First-principles data

We ran HISS on H_i near the a-Al₂O₃/a-InGaZn₄O₇ interface (within amorphous InGaZn₄O₇, 2.2 Å off interface 1, attached to 1 O in charge state q = +1, to 2 Ga in charge state q = -1) (remark: one site in one model; one charge is only metastable; the glass itself may hold the carrier; the same calculation in HSE06 missed its lab check) and found that its E_t − E_v (+1/-1), a-InGaZn₄O₇ is 4.15 eV.

When near-interfacial V_O in an amorphous HfO₂/InGaZn₄O₇ bilayer, both layers amorphous (interface 2, depth 4.0 Å into a-InGaZn₄O₇, CN(Ga) = 1, CN(Zn) = 2) is calculated with TASK (remark: one site in one model; a metastable level in HSE06; the glass itself may hold the carrier; includes a wider rearrangement of the stack; not converged with the cell's size; a lower structure may be missing; the same calculation in HSE06 missed its lab check), the E_t − E_v (+2/+1), a-InGaZn₄O₇ is 2.07 eV.